At the DFT (r2SCAN) level, scandium platinum telluride (Sc5Pt26Te10) (space group I4) shows a density of 13.06 g/cm³, an energy above competing phases of 16 meV/atom, a cohesive energy of 5.38 eV/atom and a states at Fermi level of 0.43 per eV per atom.
According to DFT (r2SCAN), Ti16Ge5N12 (space group P-6m2) has a magnetic moment of 0.00 μB per atom.
According to DFT (r2SCAN), a dilute Cu solute in FeB3 (space group P21/m) has a heat of solution of Cu of 2.74 eV, a heat of solution of Cu at saturation of 2.74 eV, a change of volume by one atom of Cu of 2.9 Å³ and an excess of the heat at saturation over that from the element of 0.00 eV.
According to r2SCAN+U, Bi17W3O34 (space group P1) has a shear modulus of 28 GPa and a Young's modulus of 72 GPa.
At the DFT (r2SCAN) level, Al2BN3 (space group Cmc21) shows a calculated least direct gap of 5.49 eV.
At the DFT (r2SCAN) level, the (01-18) facet of magnesium oxide (MgO) (space group R-3m) shows a surface energy of 1.93 J/m². In the lab, MgO (Fm-3m) shows a mean surface energy of 1 J/m² (298 K).
According to DFT-PBEsol, interstitial hydrogen (H_i) in tantalum vanadium carbide (Ta3VC4) (space group Pm-3m) has a binding energy of one added H atom of -1.40 eV, a volume that one added H atom takes up of 3.6 Å³ and a change of the cell's net moment with one H atom added of 0.00 μB.
According to r2SCAN+rVV10, zinc telluride (ZnTe) (space group P63mc) has a formation energy of -0.53 eV per atom. Experimentally, ZnTe (F-43m) has a formation enthalpy of -28.5 kcal/mol (298 K).
According to r2SCAN+U, the (210) facet of Cu3Ge2Nb2O12 (space group Pn-3) (remark: may be polar) has a surface energy of 1.40 J/m².
At the DFT (r2SCAN) level, strontium tungsten nitride (SrWN2) (space group P63/mmc) shows a volume of 12.3 Å³ per atom.
According to HSE06+D3, silver cadmium indium selenide (AgCd2InSe4) (space group I-42m) has a calculated band gap of 1.25 eV.
According to DFT (r2SCAN), Ba2Sr3O(O2)4 (space group C2/m) has a shear modulus of 44 GPa and a Young's modulus of 110 GPa.
At the DFT (r2SCAN) level, the (10-10) facet of TiTaCN (space group P63mc) shows a surface energy of 2.42 J/m².
At the DFT (r2SCAN) level, Fe3Co2 (space group R-3m) shows a density of 8.29 g/cm³, an energy above competing phases of 34 meV/atom, a cohesive energy of 4.84 eV/atom and a states at Fermi level of 0.42 per eV per atom.
At the HSE06+D3 level, KMg2BiTe (space group Pnma) shows a volume of 31.4 Å³ per atom.
According to band alignment in G0W0 (on r2SCAN's bands), the (001) surface of UO2(SeO4) (space group P21/c) has an ionisation energy by G0W0 of 9.92 eV and an electron affinity by G0W0 at the most stable face of 4.23 eV.